With DFT-r2SCAN, we obtain for Al2Sc3Zn9 [#71] a Sc 3d partial density of states at the Fermi level per eV per Sc atom of 0.94, a Zn 3d partial density of states at the Fermi level per eV per Zn atom of 0.011 and an Al 3p partial density of states at the Fermi level per eV per Al atom of 0.28.
With DFT-r2SCAN, we obtain for Th3Ni3Sn4 [I-43d] a Th 6d partial density of states at the Fermi level per eV per Th atom of 0.88, a Th 5f partial density of states at the Fermi level per eV per Th atom of 0.41, a Ni 3d partial density of states at the Fermi level per eV per Ni atom of 0.78, a Sn 5s partial density of states at the Fermi level per eV per Sn atom of 0.042 and a Sn 5p partial density of states at the Fermi level per eV per Sn atom of 0.94.